{"formula": "a single Mn adatom on Ni(100)", "xc": "RPBE", "distance to the closest Ni atom at the energetically most favorable site [Å]": 2.47, "perpendicular height over the clean surface's highest atom, in the most favorable site [Å]": 1.72, "Bader charge q in the most favorable site [e]": 0.49, "Hirshfeld spin moment (absolute value) of the adsorbed atom at its global-minimum adsorption site [Bohr magnetons]": 4.24}